Simulation summary

With GW (G0W0 from r2SCAN), we obtain for trigonal InGa3Al2N6(10-10) surface in P31m (4.8 Å thin film) a computed VBM–CBM gap of 3.36 eV. With vdW-DF-cx, we obtain for tetragonal La4Pt4MgIn in P4/m a computed VBM–CBM gap of 0.00 eV. Calculations on the (100) surface of FrLiPo in P4/nmm (15.4 Å film) with HSE12s+SOC yield a computed VBM–CBM gap of 1.18 eV. With PBEsol+SOC, we obtain for Ir5Co in P-62m (remark: not the ground state) a computed VBM–CBM gap of 0.00 eV. Calculations on tetragonal Ga3Al2As2Sb3 in I-4m2 with PBEsol yield a computed VBM–CBM gap of 0.17 eV. With HISS, we obtain for the (11-20) surface of Na2LiCoH6 in P-3m1 (10.0 Å film) a computed VBM–CBM gap of 4.62 eV. Calculations on monoclinic Sc2PdZn6 in C2/m with PBEsol yield a computed VBM–CBM gap of 0.00 eV. With optB88-vdW, we obtain for hexagonal Ca6Pd2Ge in P-62m a computed VBM–CBM gap of 0.00 eV. Calculations on Ba2Mg6SiGe2 in Amm2 with SCAN+rVV10 yield a computed VBM–CBM gap of 0.00 eV. Calculations on monoclinic ordered Zr0.75Ti0.25Se3 in Cm with HSE06+D3 yield a computed VBM–CBM gap of 1.05 eV. With r2SCAN, we obtain for the (11-20) surface of CoAg3Cu2 in P3m1 (6.8 Å film) a computed VBM–CBM gap of 0.00 eV. With HSE06+D3(BJ), we obtain for a sheet of Te2Se in P63mc (4 layers) (remark: doubtful: the gap is so narrow that the bands may be crossed or inverted) a computed VBM–CBM gap of 0.02 eV.